## Co3Sn5Ge (space group C2/m)
r²SCAN results
density: 7.54 g/cm³
energy above competing phases: 110 meV/atom
cohesive energy: 3.73 eV/atom
states at Fermi level: 0.25 per eV per atom

## ordered Ag2Mg0.125Zn0.875SiSe4 (space group I-4)
r2SCANh results
density: 5.31 g/cm³
energy above competing phases: 2 meV/atom

## ZrP (space group Fm-3m), no spin
r²SCAN results
density: 5.48 g/cm³
cohesive energy: 6.05 eV/atom
states at Fermi level: 0.454 per eV per atom
experimental value: ZrP (α, Fm-3m): density = 5.43 g/cm³ (X-ray)

## Hf2Ti3N4 (space group P-3m1)
r2SCAN+rVV10 results
density: 9.02 g/cm³
energy above competing phases: 63 meV/atom
cohesive energy: 7.06 eV/atom
states at Fermi level: 0.38 per eV per atom

## CaIrSn (space group Pnma)
r2SCAN+rVV10 results
density: 9.05 g/cm³
energy above competing phases: -3 meV/atom
cohesive energy: 5.06 eV/atom
states at Fermi level: 0.51 per eV per atom

## potassium zinc arsenide (K2Zn5As4) (space group Cmcm)
r2SCAN+rVV10 results
density: 5.04 g/cm³
energy above competing phases: -3 meV/atom
cohesive energy: 2.49 eV/atom

## ErMn6Sn6 (space group P6/mmm)
r²SCAN results
density: 8.06 g/cm³
energy above competing phases: 1 meV/atom
states at Fermi level: 0.52 per eV per atom

## cinnabar (HgS)
r2SCAN+rVV10 results
density: 8.11 g/cm³
energy above competing phases: -158 meV/atom
cohesive energy: 2.15 eV/atom
experimental value: density = 8.2 g/cm³ (cinnabar); HgS (phase not stated): cohesive energy = 2.04 eV per atom (298 K)